Simulation summary

When a (40-1) slab of Cs₄Al₂O₄(O₂) (space group C2) is calculated with r2SCAN, the surface formation energy is 0.50 J m⁻².
We ran r2SCAN on CoAl₅Te₃O₁₈ (space group C2/m) and found that its total magnetic moment per atom is 0.00 μ_B/atom.
When TaPdPt₂ (space group I4/mmm) is calculated with r2SCAN, the r2SCAN logarithmically averaged phonon energy ħω_log is 14.7 meV and the λ_ep⟨(ħω)²⟩ is 47 meV².
When V₃O₇ (space group Pmm2) is calculated with r2SCAN+U+rVV10, the heat of formation is -2.26 eV/atom. When V3O7 (C2/c) is measured, the formation enthalpy is -2327.9 kJ/mol (298 K).
When RbCo₅S₈ (space group C2/m) is calculated with r2SCAN, the total magnetic moment per atom is 0.00 μ_B/atom.
When La3Al4O7 (space group I4/mmm) is calculated with r2SCAN, the volume per atom is 12.9 Å³ per atom.
We ran r2SCAN on the (100) surface of Si2BP (space group I-42d) and found that its surface formation energy is 1.73 J m⁻².
We ran r2SCAN on BaMoO₄ (space group I4₁/amd) and found that its D_calc is 4.30 g/cm^3, its energy relative to competing phases is 35 meV/atom and its E_coh is 5.90 eV/atom. In experiments on BaMoO4 (scheelite, I41/a), the density is 4.87 g/cm³ (X-ray density, X-ray diffraction).